{"formula": "AlTe", "sg": "No. 194", "case": "carriers: electrons", "xc": "a model fitted to full electron-phonon transport (PBEsol, on bands fitted to HSE06's, with spin-orbit coupling)", "peak power factor with electrons [μW/(cm K²)]": 19}